DFT results

| crystal | space group | functional | remark | average electron effective mass [m_e] |
|---|---|---|---|---|
| Ba4Sr4Si3Ge | P-43m | PBEsol+D3(BJ) | - | 0.18 |
| Ca2 O1 S3 Sn1 | No. 26 | PBEsol | - | 0.29 |
| As1 Be1 H1 Sr1 | No. 156 | HSE06 | - | 0.54 |
| Ga1 N1 O2 Zn2 | No. 36 | vdW-DF3-opt1 | - | 0.15 |
| Li2 Mg1 S4 Si1 | No. 121 | HSE06 | - | 0.51 |
| Cs1 H4 Pd1 Rb1 | No. 118 | PBEsol | - | 1.11 |
| H6 Ni1 Sr1 | No. 166 | r2SCAN | - | 0.44 |
| S6 Sn1 Sr5 | No. 12 | PBEsol | doubtful | 0.42 |